Calculated properties

According to detailed balance with unit sticking on rev-vdW-DF2, CH4 adsorbed on Al/Cu-terminated θ-CuAl2(101) (remark: this method missed its lab check on binding energies) has a log10 of the desorption rate constant in s⁻¹ at 200 °C of 11.3, a log10 of the desorption rate constant in s⁻¹ at 300 °C of 11.3 and a log10 of the desorption rate constant in s⁻¹ at 400 °C of 11.3.
According to HSE06 ΔSCF on r2SCAN+rVV10 geometries, an N atom (in C6H18HfN3; bonded to 2 C and Hf; one of 3 alike) of the adsorbed product of the step Ge-H* + Hf(NMe2)4 → Ge-Hf(NMe2)3* + HNMe2 on H/Ge(111) (1 ML, one H on each top Ge) (surface coverage 0.80 nm⁻²) (remark: its lab check passed, but had no case like this; the product may have lower forms) has a N 1s BE (vs. E_vac of the adsorbate-free surface, one-point calibration to experiment) of 403.03 eV.
According to r2SCAN on HSE06 geometries, Tc at the Si position in β-Si3N4 in P6_3/m (charge +2, spin 1/2, about Cs symmetry, nucleus: N with 2 Si at 1.79 Å and 1 Tc at 1.85 Å, 1.85 Å from the atom with the most spin) has a quadrupolar coupling constant CQ for nitrogen-14 of -1.35 MHz and a local spin population from Voronoi analysis of 0.188 electrons.
According to r2SCAN, a Ga atom (bonded to 4 O; 3.80 Å from the defect) at an O vacancy with one H 3.9 Å away (charge -1; as H on metal; the missing O was bonded to 3 Ga; the metals nearest to the vacant site are Ga at 1.3 Å, Ga at 1.5 Å, Zn at 1.8 Å, Zn at 3.2 Å and Zn at 3.3 Å) in amorphous Ga-Zn-O with Ga:Zn = 1:1 (remark: not checked against measurements; a learned potential made the glass; metals trap two of the electrons; without the cell's charged background, about 0.2 eV higher per unit of positive charge; with the core hole its sign may differ) has an initial-state contribution to the Ga 1s binding energy shift from the average over Ga atoms in the defect-free film of -0.19 eV and an initial-state Ga 1s core-level shift (CLS) from the same atom's binding energy in the pristine structure of -0.09 eV.
At the HSE06 level, N on Si's site with added H near the interface of SiO2 on Si0.75Ge0.25(001) strained to Si (at a depth of 2.4 Å in the Si0.75Ge0.25 from interface 1) (remark: one site in one model; one charge is only metastable; includes a wider rearrangement of the stack; this method missed its lab check) shows a Fermi level position above the Si0.75Ge0.25 VBM where the stable charge state changes between +1 and 0 of -0.12 eV and a Fermi level position above the Si0.75Ge0.25 VBM where the stable charge state changes between -1 and -2 of 1.14 eV.
At the DD-r2SCAN level, As at the O position in baddeleyite (ZrO2) (on O bonded to 3 Zr at 2.09 Å on average, magnetization 0 μB per cell at charge +1 and 1 μB per cell at charge 0, not the lowest-energy form at charge +1) (remark: it has rearranged away from the named sites; one charge is never the lowest (negative U)) shows a charge-state transition level (+1/0) referenced to the VBM of 3.99 eV and a charge-state transition level (+1/0) under the CBM of 2.02 eV.
According to HSE06, Ga at the Al position adjacent to Zr at the Al position in sapphire (Al2O3) (charge 0, spin 1/2, about C1 symmetry, nucleus: O with 2 Al at 1.82 to 1.86 Å, 1 Ga at 2.07 Å and 1 Zr at 2.19 Å, 2.19 Å from the atom with the most spin) (remark: this charge is never the stable one) has an isotropic ¹⁷O HFCC of -7.45 MHz, an anisotropic part b of the ¹⁷O hyperfine interaction (A∥ = a_iso + 2b) of -3.71 MHz, a ¹⁷O CQ of 2.91 MHz, an asymmetry parameter of the electric-field-gradient (EFG) tensor of 0.82, a local spin population from Voronoi analysis of 0.042 electrons and an integrated s spin density inside the atomic PAW sphere of 0.001 electrons.
At the PBEsol on r2SCAN+rVV10 geometries level, a slab of Pca2_1 Hf0.5Zr0.5O2(111) in contact on both sides with the (111) surface of short-circuited platinum electrodes (6 cation planes thick, ordered alloy, fcc Pt strained to fit the film, abrupt single-domain model, polarization counted from cubic fluorite, with Si in place of all the outermost cations at its top interface, polarized toward the top interface) (remark: not checked against measurements; an electrode reconstructed; rough, as the potential in the film isn't linear) shows an Ez in the film (+z along the out-of-plane polarization) of -2.7 MV/cm.